First-principles data

crystal  symmetry  functional  result
Cs3YSb2Te6  C2/m  r2SCAN+rVV10  volume 39.0 Å³/atom
La₂AlSi  P2₁/m  r2SCAN  states at the Fermi level 0.41 per eV per atom
Tl₃MoCl₇  Cm  r2SCAN+U+rVV10  mean electron mass 1.80 m_e
La₃Y₂NbN₆  C2/m  r2SCAN  colour CIELAB (L*) 54; colour CIELAB (a*) -9; colour CIELAB (b*) -5; colour CIELAB (C*) 10
Zn5Bi  P6/mmm  r2SCAN  energy of formation 0.15 eV/atom
FePO₄  P-1  r2SCAN+U  electrons per atom (filled shells, Fe 3d) 5.6; band centre from the valence band top (filled shells, Fe 3d) -5.45 eV; electrons per atom (filled shells, P 3p) 1.0; band centre from the valence band top (filled shells, P 3p) -5.02 eV; electrons per atom (filled shells, O 2p) 5.1; band centre from the valence band top (filled shells, O 2p) -2.80 eV
YTi(PO₄)₂  C2  r2SCAN+U  volume 12.0 Å³/atom
Sr₃P₄  Fdd2  r2SCAN+rVV10 shifted to the HSE06 gap  refractive index at long wavelengths 2.92; electronic permittivity 8.52; refractive index at 589 nm 3.50; birefringence at long wavelengths 0.400; birefringence at 589 nm 0.676; onset of direct absorption at 1 per μm 1.75 eV